First-principles data

Crystal & Symmetry & System & Method & Remark & Highest Γ-point phonon frequency [cm⁻¹] \\
\hline
BePbGe2P4 & I-4 & - & MACE-MPA-0 (machine-learned potential) & without LO-TO splitting & 495 \\
Na3AgTe & P63/m & - & r2SCAN & without LO-TO splitting & 264 \\
MgGeAs2O8 & C2/m & on the lattice of MgGeP2O8 & r2SCAN & without LO-TO splitting & 985 \\
Sc2S & P4/nmm & +0.75% biaxial strain in the (100) plane & PET-OMat-S (machine-learned potential) & without LO-TO splitting & 354 \\
matlockite-type BiOBr & - & - & PBEsol+U & without LO-TO splitting & 461 \\
ordered Zn0.5Hg0.5O & C2/c & - & PBEsol & without LO-TO splitting & 606 \\
Ru3Sn2Si & Cmmm & - & PBEsol & without LO-TO splitting & 341 \\
TiSnO4 & I41/amd & on the lattice of HfSnO4 & PBEsol & doubtful: two programs disagree under PBEsol; without LO-TO splitting & 810 \\